DFT results

formula & space group & system & method & remark & top optical phonon [cm⁻¹] \\
\hline
PNO2H6 & C2/m, #12 & - & optB88-vdW & without LO-TO splitting & 1922 \\
Cu2HgPbS4 & I-42m & +2% biaxial strain in the (001) plane, other dimensions held & DFT (PBEsol) & without LO-TO splitting & 277 \\
L12 titanium trialuminide & - & +1% [110] uniaxial strain & vdW-DF3-opt1 & without LO-TO splitting & 347 \\
ZnAsSe & P-3m1, #164 & - & DFT (PBEsol) & without LO-TO splitting & 254 \\
hexagonal Al4SiC4 & - & +1% [1-100] uniaxial strain & DFT (PBEsol) & without LO-TO splitting & 889 \\
D019 Ti3Ga & P63/mmc & - & r2SCAN meta-GGA & without LO-TO splitting & 297 \\
CrNi3S4 & P-43m & - & HSE06 hybrid DFT & without LO-TO splitting & 489 \\
MgZn3S4 & Pm & - & r2SCAN+D3(BJ)-ATM & without LO-TO splitting & 377 \\
Ga2AlBAs4 & I-42m, #121 & - & DFT (PBEsol) & without LO-TO splitting & 578 \\
AuCuIn2Te4 & I-42m, #121 & - & DFT (PBEsol) & without LO-TO splitting & 175 \\
Ba3MgO & Pm-3m & +1% biaxial strain in the (001) plane & SevenNet-0 (machine-learned potential) & without LO-TO splitting & 158 \\
Heusler TaCo2Al & - & (001) plane strained biaxially by -2.25% & DFT-LDA & doubtful; without LO-TO splitting & 344 \\